DFT results

formula	case	method	remark	reaction energy of ligand uptake [eV]
surface-fluorinated wurtzite ZnO(10-10), θ(F) = 11.9 nm⁻²	reaction Zn* + F* + CH3COOH(g) → Zn(CH3COO)* + HF(g) at a top Zn atom (originally bonded to 4 F and 1 O), A = 1.34 nm² per surface cell	ωB97M-V//r2SCAN+rVV10	not checked against measurements; the surface is metastable, as it has a lower form	-0.43
bare (010) surface of β-Ga2O3	reaction GaCl3* + TMEDA(g) → GaCl3(TMEDA)* (TMEDA = tetramethylethylenediamine) at a top Ga atom (originally bonded to 3 O), A = 1.37 nm² per surface cell	rev-vdW-DF2//r2SCAN+rVV10	not checked against measurements; a state may be metastable; the surface is metastable, as it has a lower form	-0.83